[ωB97M-V//ωB97X-D3(BJ)] gaseous Mo(OMe)3, name: trimethoxomolybdenum (remark: a ground state's spin is unsure): cation relaxation energy (E_relaxed − E_neutral geometry) = -1.39 eV